First-principles data

InAlP<sub>2</sub> (P-4m2, No. 115) by DFT (r2SCAN) => ΔE<sub>mix</sub> vs. F-43m InP and F-43m AlP 13.45 meV/atom